{"compound": "Ba3HfO9PbSn", "space_group": "P3m1, trigonal", "method": "BLYP", "computed Eg [eV]": 0.34}
{"compound": "AgRu", "space_group": "P3m1, trigonal", "method": "hybrid DFT (HSE06)", "computed Eg [eV]": 0.00}
{"compound": "YCu4Ga2", "space_group": "I4/mmm", "system": "on the lattice of YCu4Al2", "method": "DFT (r2SCAN)", "computed Eg [eV]": 0.00}
{"compound": "HfMgPd", "space_group": "P4/nmm, tetragonal", "method": "r²SCAN+SOC", "computed Eg [eV]": 0.00}
{"compound": "Al2MgO6Ti", "space_group": "R3, rhombohedral", "method": "DFT-LDA", "computed Eg [eV]": 3.43}
{"compound": "Na2InRhCl6", "space_group": "R3", "system": "on the lattice of Na2LiRhCl6", "method": "optB88-vdW", "computed Eg [eV]": 1.06}
{"compound": "Al5As4Sb", "space_group": "R3m, rhombohedral", "method": "HSEsol", "computed Eg [eV]": 1.12}
{"compound": "Ge3Si5", "space_group": "Cm, monoclinic", "method": "hybrid DFT (HSE06)", "computed Eg [eV]": 0.91}
{"compound": "H2Mg2O3", "space_group": "P-3m1, trigonal", "system": "-2% uniaxial strain along [11-20]", "method": "HSE06+D3", "computed Eg [eV]": 5.85}
{"compound": "CaGa4", "space_group": "I4/mmm, tetragonal", "method": "hybrid DFT (HSE06)", "computed Eg [eV]": 0.00}
{"compound": "Ag2AsLiSe4", "space_group": "I-4, tetragonal", "method": "HISS+SOC", "computed Eg [eV]": 1.87}
{"compound": "AlHfIrMg", "space_group": "F-43m, cubic", "method": "DD-r²SCANH", "computed Eg [eV]": 1.49}